r²SCAN+rVV10 gives Sn_3 cluster on monolayer MoSe2 (minimum-energy piled-up or vertical arrangement) a d_min(Sn-Sn) in the cluster of 2.72 angstrom, a d_min(Se_surf) of 2.95 angstrom, a Bader net charge on the supported cluster (positive = electron-deficient) of 0.32 e, a Hirshfeld net spin population N↑ − N↓ of the cluster of 0.0 μB and an energy to detach the cluster from the support with its shape held frozen (positive if bound) of 0.97 eV.

r²SCAN+rVV10 predicts that a 6-atom Sn cluster on bare Ge(100), with buckled dimers (p(2×2)) (lowest heaped or upright form) (remark: may include a change of the surface itself) has a d_min(Sn-Sn) in the cluster of 2.81 angstrom, a d_min(Ge_surf) of 2.67 angstrom, a Bader net charge on the supported cluster (positive = electron-deficient) of 0.72 e, a Hirshfeld net spin population N↑ − N↓ of the cluster of 0.0 μB and an energy to detach the cluster from the support with its shape held frozen (positive if bound) of 8.11 eV.

r²SCAN+rVV10 predicts that a 4-atom Sn cluster on Ru(0001) covered by a full monolayer of H in fcc hollow sites (minimum-energy piled-up or vertical arrangement) (remark: the heaped form may be barely stable, or a saddle) has a d_min(Sn-Sn) in the cluster of 2.92 angstrom, a d_min(H_surf) of 2.20 angstrom, a Bader net charge on the supported cluster (positive = electron-deficient) of 1.39 e, a Hirshfeld net spin population N↑ − N↓ of the cluster of 0.0 μB and an energy to detach the cluster from the support with its shape held frozen (positive if bound) of 4.86 eV.